DFT results

crystal, symmetry, case, method, remark, result, expt.
Ga₂HgSe₂Te₂, "C2, No. 5", "neutral V_Se defect, simulation box of 35 atoms", HSE06, -, calculated widest gap near the Fermi level 1.656 eV; calculated gap between filled and empty levels 1.656 eV, -
Bi₂GaSbTe₆, -, "P_Te defect (site 5 of 6) in a sheet, substituted fraction x = 1/12", r²SCAN+SOC, "doubtful: the cells may differ in a second way, such as a distortion that only some of them made, so their differences needn't come from the stated change", calculated widest gap near the Fermi level 0.544 eV, -
AlGaS₃, "Pnma, No. 62", -, r²SCANh, -, calculated widest gap near the Fermi level 3.855 eV; calculated gap between filled and empty levels 3.855 eV, -
Cl₂PdSe₆, "P2₁/c, No. 14", "neutral V_Pd defect, simulation box of 36 atoms", HSE06, -, calculated widest gap near the Fermi level 1.647 eV; calculated gap between filled and empty levels 0.000 eV, -
H₆Li₄Os, "R-3c, No. 167", "Ir_Os defect, substituted fraction x = 1/4", HSE06, -, calculated widest gap near the Fermi level 3.378 eV; calculated gap between filled and empty levels 0.000 eV, -
GaAl3As4, I-42m, "Si substituting for Al (site 1 of 2), 1 in 15", HSE06, -, calculated widest gap near the Fermi level 2.037 eV; calculated gap between filled and empty levels 0.000 eV, "undoped Ga0.25Al0.75As (alloy, F-43m): band gap 2.0 eV (300 K, indirect, Schottky barrier photoresponse)"
ordered Sn₀.₂₅Ge₀.₃₇₅Si₀.₃₇₅, "Amm2, No. 38", "neutral Hᵢ defect, simulation box of 32 atoms", SOGGA11-X, "doubtful: a missing or small moment may come from starting with too little spin, or none", calculated widest gap near the Fermi level 1.127 eV; calculated gap between filled and empty levels 0.000 eV; net spin moment of the cell 0.000 μB; largest spin moment on one atom 0.000 μB, -
GeIn₂O₇Si, "Cm, No. 8", -, GAM, -, calculated widest gap near the Fermi level 2.679 eV; calculated gap between filled and empty levels 2.679 eV, -
ordered Al₂CS₀.₅Se₀.₅, "I-4, No. 82", "Sb_Se defect, substituted fraction x = 1/8", HSE12, -, calculated widest gap near the Fermi level 0.905 eV; calculated gap between filled and empty levels 0.857 eV; net spin moment of the cell 1 μB; largest spin moment on one atom 0.272 μB, -
Br₆Mn₂Pb, -, "Cl_Br defect (next to 3 Mn) in a sheet, substituted fraction x = 1/18", LDA, -, calculated widest gap near the Fermi level 1.993 eV; calculated gap between filled and empty levels 1.993 eV, -
H2MnOCl2, Pnma, "P substituting for O, 25% P", HLE17, "doubtful: the cells may differ in a second way, such as a distortion that only some of them made, so their differences needn't come from the stated change", calculated widest gap near the Fermi level 1.210 eV; calculated gap between filled and empty levels 1.210 eV, -
Ge₂InKO₆, "C2/c, No. 15", "P_O defect (site 2 of 3), substituted fraction x = 1/24", HSE06, -, calculated widest gap near the Fermi level 2.363 eV; calculated gap between filled and empty levels 2.363 eV; net spin moment of the cell 1 μB; largest spin moment on one atom 0.442 μB, -